Ag4CuSe4 [P1] was studied in r2SCAN+rVV10, where its mean Bader charge (Ag) equals 0.34 e, its mean Bader charge (Cu) equals 0.49 e and its mean Bader charge (Se) equals -0.46 e. SrCrN2 [Cmce] was studied in DFT-r2SCAN, where its mean Bader charge (Sr) equals 1.52 e, its mean Bader charge (Cr) equals 1.52 e and its mean Bader charge (N) equals -1.52 e.